When a neutral Co-on-Ti antisite (site 1 of 3) in Ti5Co6Ni (space group C2/m) (24-atom cell, from the pure elements) is calculated with SevenNet-0 (machine-learned potential), the formation enthalpy is 0.90 eV. When a neutral Y vacancy in YMnGeO5 (space group P-1) (32-atom cell, from the pure elements) is calculated with r2SCAN meta-GGA, the formation enthalpy is 9.96 eV. We ran GAM on the neutral Li vacancy (VLi) in LiBaSb (space group P6_3/mmc, #194) (supercell size: 24 atoms, reference: pure elements) and found that its formation enthalpy is 0.75 eV. When neutral antisite C on the B sublattice (CB) in MgB2C2 (space group Pnnm, #58) (supercell size: 60 atoms, reference: pure elements) is calculated with HSE06 hybrid DFT (remark: doubtful: it includes the strain energy of another functional's geometry), the formation enthalpy is 1.87 eV. When the neutral Te vacancy (VTe) (next to 3 Cd and 1 Mg) in ordered Mg0.2Cd0.6Zn0.2Te (space group Cm, #8) (supercell size: 30 atoms, reference: pure elements) is calculated with DFT-LDA (remark: doubtful), the formation enthalpy is 2.65 eV. When the neutral Sr vacancy (VSr) in ordered SrAu2In0.5Ga1.5 (space group P-4m2, #115) (supercell size: 30 atoms, reference: pure elements) is calculated with vdW-DF-cx (remark: doubtful: it includes the strain energy of another functional's geometry), the formation enthalpy is 4.09 eV. When a neutral Al vacancy in YTaAl (space group P4/nmm) (24-atom cell, from the pure elements) is calculated with OFR2 (remark: doubtful: it includes the strain energy of another functional's geometry), the formation enthalpy is 2.62 eV. We ran r²SCAN+rVV10 on a neutral H interstitial in GeSi2 (space group I41/amd) (30-atom cell, Ge-rich) (remark: doubtful: it includes the strain energy of another functional's geometry) and found that its formation enthalpy is 1.67 eV. When the neutral S vacancy (VS) (site 2 of 4) in Pb2CdSnS4 (space group Pmm2, #25) (supercell size: 32 atoms, reference: pure elements) is calculated with r2SCAN meta-GGA, the formation enthalpy is 2.60 eV. We ran DFT (PBEsol) on neutral antisite Ge on the Al sublattice (GeAl) (next to 6 Al and 8 Co) in Co4Al3Ge (space group Pmmm, #47) (supercell size: 32 atoms, reference: pure elements) and found that its formation enthalpy is 0.80 eV. We ran PET-OMAD-S (machine-learned potential) on a neutral Pt vacancy in Nb2PtGa3 (space group P63/mmc) (36-atom cell, from the pure elements) and found that its formation enthalpy is 1.92 eV. We ran TM on neutral antisite Ag on the Sc sublattice (AgSc) in Sc2AgGa (space group Fm-3m, #225) (supercell size: 32 atoms, reference: pure elements) (remark: doubtful: it includes the strain energy of another functional's geometry) and found that its formation enthalpy is 1.01 eV. When a neutral In vacancy (site 2 of 4) in In2GaAs3 (space group Pm) (24-atom cell, from the pure elements) is calculated with MACE-MPA-0 (machine-learned potential), the formation enthalpy is 2.16 eV. When neutral N in an interstitial position (N(i)) in CaCu7O12 (space group Im-3, #204) (supercell size: 40 atoms, reference: pure elements) is calculated with HSE06 hybrid DFT (remark: doubtful: it includes the strain energy of another functional's geometry), the formation enthalpy is 1.52 eV. When a neutral Cu-on-Sn antisite in a sheet of Cu2SnBr6 (36-atom cell, from the pure elements) is calculated with HSE06 hybrid DFT (remark: doubtful: it includes the strain energy of another functional's geometry), the formation enthalpy is 3.34 eV. We ran DFT (PBEsol) on the neutral Sc vacancy (VSc) (next to 1 Cu, 4 Ir, 3 Mg and 6 Sc) in MgSc4Ir2Cu (space group R-3m, #166) (supercell size: 32 atoms, reference: pure elements) and found that its formation enthalpy is 1.00 eV. When the neutral Bi vacancy (VBi) (8-fold site) in Ba5Bi2O2 (space group P4/mmm, #123) (supercell size: 36 atoms, reference: pure elements) is calculated with HSE06 hybrid DFT (remark: doubtful: it includes the strain energy of another functional's geometry), the formation enthalpy is 3.55 eV. When neutral antisite Zn on the Ag sublattice (ZnAg) (site 1 of 7) in AuAg14Zn (space group Amm2, #38) (supercell size: 32 atoms, reference: pure elements) is calculated with r²SCAN+D3(BJ)-ATM, the formation enthalpy is -0.02 eV. We ran HSE06 hybrid DFT on the neutral Cr vacancy (VCr) in Cr2TiO4 (space group Fddd, #70) (supercell size: 28 atoms, reference: pure elements) and found that its formation enthalpy is 3.99 eV. When a neutral Pt vacancy in Mg4YPt2 (space group P42/mnm) (28-atom cell, from the pure elements) is calculated with MACE-MPA-0 (machine-learned potential), the formation enthalpy is 2.62 eV. When the neutral Co vacancy (Vac(Co)) (next to 6 Co, 2 V and 4 Zn) in VCo5Zn2 (space group I4/mmm, #139) (supercell size: 32 atoms, reference: pure elements) is calculated with DFT (PBEsol), the formation enthalpy is 1.68 eV. When neutral antisite Pd on the Bi sublattice (PdBi) (5-fold site) in Sr2Pd4GeBi3 (space group P-4m2, #115) (supercell size: 30 atoms, reference: pure elements) is calculated with WC (remark: doubtful: it includes the strain energy of another functional's geometry), the formation enthalpy is 1.50 eV. We ran DFT (PBEsol) on a neutral O vacancy (site 3 of 4) in Gd2Si2O7 (space group P21/c) (44-atom cell, from the pure elements) and found that its formation enthalpy is 5.96 eV. When a neutral native Zn interstitial (Zn(i)) in LaZnGa3 (space group I4mm, #107) (supercell size: 25 atoms, reference: pure elements) is calculated with PET-MAD-S 1.6 (machine-learned potential), the formation enthalpy is 2.48 eV. We ran DFT (PBEsol) on the neutral N vacancy (VN) in antiperovskite Co3CuN (supercell size: 35 atoms, reference: pure elements) and found that its formation enthalpy is 0.84 eV. We ran r2SCAN meta-GGA on the neutral In vacancy (VIn) in La2ZnIn (space group P4/mmm, #123) (supercell size: 32 atoms, reference: pure elements) and found that its formation enthalpy is 1.68 eV. We ran r2SCAN meta-GGA on the neutral La vacancy (VLa) (site 5 of 5) in MgLa14Bi (space group P4/mmm, #123) (supercell size: 32 atoms, reference: pure elements) and found that its formation enthalpy is 1.08 eV. When the neutral Si vacancy (VSi) (4-fold site) in EuRhSi3 (space group I4mm, #107) (supercell size: 25 atoms, reference: pure elements) is calculated with HSE06 hybrid DFT (remark: doubtful: it includes the strain energy of another functional's geometry), the formation enthalpy is 1.85 eV. When a neutral Zr vacancy (3-fold site) in Zr4AlN2 (space group Cmcm) (28-atom cell, from the pure elements) is calculated with DFT (PBEsol) (remark: doubtful: it relaxed to a cell whose proportions differ from the given one's by over 8%), the formation enthalpy is 2.87 eV. When the neutral Ba vacancy (VBa) (12-fold site) in Ba3SnO (space group Imma, #74) (supercell size: 30 atoms, reference: pure elements) is calculated with MS-B86bl (remark: doubtful: it includes the strain energy of another functional's geometry), the formation enthalpy is 1.53 eV. When the neutral Sn vacancy (VSn) (site 1 of 3) in Ni2InSn (space group Pmm2, #25) (supercell size: 24 atoms, reference: pure elements) is calculated with HSE06 hybrid DFT (remark: doubtful: it includes the strain energy of another functional's geometry), the formation enthalpy is 2.82 eV. We ran HSE06 hybrid DFT on neutral antisite Sc on the In sublattice (ScIn) in MgSc2In (space group Cmcm, #63) (supercell size: 32 atoms, reference: pure elements) (remark: doubtful: it includes the strain energy of another functional's geometry) and found that its formation enthalpy is 2.05 eV.